Calculated properties

Q: What does PBEsol on HSE06 geometries give for C on O's site in HfO2 (Pca21) (charge +1, spin 1/2, on the O site with 4 Hf at a mean 2.18 Å, about C1 symmetry, nucleus: Hf with 7 O at 2.04 to 2.25 Å, 4.52 Å from the atom with the most spin) (remark: the electron may be partly the host's own)?
A: The Voronoi spin population of the atom is 0.006 electrons.

Q: What does DD-PBE0 on HSE06 geometries give for a vacancy of C next to a vacancy of Si in 4H-SiC (P63mc) (4H polytype, charge -1, spin 1/2, on the quasi-cubic site of C and the quasi-cubic site of Si, about Cs symmetry, nucleus: Si with 4 C at 1.78 to 1.91 Å, 3.69 Å from the atom with the most spin, mean of 2 alike)?
A: The Voronoi spin population of the atom is -0.001 electrons.

Q: What does DD-PBE0 on HSE06 geometries give for the F-Au pair (Fᵢ–Au(Si)) in Si (charge -1, spin 1/2, about Cs symmetry, nucleus: Si with 4 Si at 2.34 to 2.36 Å, 7.75 Å from the atom with the most spin, mean of 2 alike) (remark: sensitive to the k-mesh)?
A: The Voronoi spin population of the atom is 0.018 electrons.

Task: estimate the HSE06 result for interstitial N in β-Si3N4 (P63/m) (charge -2, spin 1/2, about C1 symmetry, nucleus: Si with 5 N at 1.76 to 1.86 Å, 1.76 Å from the atom with the most spin) (remark: this charge is never the stable one).
Answer: Voronoi spin population of the atom -0.009 electrons, s-projected spin magnetization within the atom's PAW sphere -0.003 electrons and p-projected spin magnetization within the atom's PAW sphere -0.005 electrons